Calculated properties

[GW (G₀W₀@PBE)] orthorhombic LiKO(0 0 1) (Cmce), thickness t = 6.4 Å: calculated direct band gap = 3.924 eV
[mBEEF] orthorhombic AlPt4Sc2Si (Amm2): density of electronic states g(E) within roughly 0.2 eV on either side of the Fermi level = 0.313 states/eV per atom
[r2SCAN meta-GGA] monoclinic In2Cs2As2O (C2/m): mean Cs–neighbor distance (2 nearest neighbors) = 3.259 Å
[SCAN+rVV10] Y8As3Te4S (R-3m): density of electronic states g(E) within roughly 0.4 eV on either side of the Fermi level = 0.362 states/eV per atom
[r2SCAN meta-GGA] hexagonal CuRhMg2Ba4 (P-6m2), neutral Mg vacancy (VMg) (next to 3 Rh), 32-atom host supercell, chemical potentials taken from the elemental phases (remark: doubtful): formation energy = 0.73 eV
[v2-sregTM] orthorhombic CuPt (Pmc2_1), Au atom occupying a Pt lattice site (AuPt) (next to 9 Cu and 3 Pt), 1 in every 12 substituted: density of electronic states g(E) within roughly 0.4 eV on either side of the Fermi level = 0.653 states/eV per atom
[GGA-PBEsol] Sc5ZrRu6 (Immm), (001) surface, 6.7 Å film: density of electronic states g(E) within roughly 0.2 eV on either side of the Fermi level = 1.151 states/eV per atom
[DFT-LDA] half-Heusler BiNiZr(1 1 0), thickness t = 11.0 Å: electron work function = 4.28 eV
[SevenNet-0 (machine-learned potential)] hexagonal Sc3O(11-20) (P6_322), thickness t = 5.6 Å: specific surface energy = 0.92 J m⁻²
[r2SCAN+SOC] monoclinic Ni2Pt3Ti5Ge5 (C2), Ga atom occupying a Ge lattice site (GaGe) (site 1 of 3), 1 in every 10 substituted (remark: doubtful: it includes the strain energy of another functional's geometry): energy of substitution = 0.65 eV
[DFT-LDA] tetragonal SnCuBa(1 0 0) (P4/nmm), thickness t = 11.7 Å (remark: doubtful: it includes the strain energy of another functional's geometry): specific surface energy = 0.86 J m⁻²
[HSE06 hybrid DFT] Hf4PdCu (Cmmm), Fe substituting for Cu, 1 in 6 (remark: doubtful: it includes the strain energy of another functional's geometry): energy of substitution = 1.49 eV